PET-OMAD-S (machine-learned potential) gives Mg6Ga2N [Fm-3m, cubic] a lowest ω_opt(Γ) (< 0 if imaginary) of 79.31 1/cm.
DFT-PBEsol predicts that CaLaZnNbO6 [P1, triclinic] has a lowest ω_opt(Γ) (< 0 if imaginary) of 42.04 1/cm, an average high-frequency dielectric constant of 5.171 and a polarization-averaged long-wavelength refractive index of 2.274.
hybrid DFT (HSE06) gives LiCuGa2Se2S2 [C2, monoclinic] (-1.2% biaxial strain in the (010) plane) a lowest ω_opt(Γ) (< 0 if imaginary) of 74.93 1/cm.
DFT (r2SCAN) predicts that NbMo2CrO6 [R3] (on the lattice of VMo2CrO6) (remark: doubtful) has a lowest ω_opt(Γ) (< 0 if imaginary) of 184.0 1/cm.
WC predicts that Rb2MgHgF6 [Fm-3m, cubic] has a lowest ω_opt(Γ) (< 0 if imaginary) of 63.19 1/cm.
PET-OMat-S (machine-learned potential) gives half-Heusler TiPtGe (+2% uniaxial strain along [001]) a lowest ω_opt(Γ) (< 0 if imaginary) of 184.8 1/cm.
hybrid DFT (HSE06) predicts that rutile tin(IV) oxide [P4_2/mnm, tetragonal] (+1.2% shear strain between [001] and [110]) has a lowest ω_opt(Γ) (< 0 if imaginary) of 129.6 1/cm.
PET-OMAD-S (machine-learned potential) predicts that SrCaRh4Sn4 [Cmmm, orthorhombic] (+3% uniaxial strain along [001]) has a lowest ω_opt(Γ) (< 0 if imaginary) of 42.51 1/cm.
DFT (r2SCAN) gives Sr2La2O2Te3 [C2/m] a lowest ω_opt(Γ) (< 0 if imaginary) of 56.93 1/cm, an average high-frequency dielectric constant of 5.900 and a polarization-averaged long-wavelength refractive index of 2.429.
PET-OMat-S (machine-learned potential) predicts that WMn2Pt [P4/mmm] (+0.8% uniaxial strain along [110]) has a lowest ω_opt(Γ) (< 0 if imaginary) of 103.0 1/cm.
hybrid DFT (HSE06) predicts that Pb3CdS2Se2 [R3m, rhombohedral] has a lowest ω_opt(Γ) (< 0 if imaginary) of 35.74 1/cm.
DFT (LDA) predicts that CaY2SnC [P4/mmm] has a lowest ω_opt(Γ) (< 0 if imaginary) of 98.49 1/cm.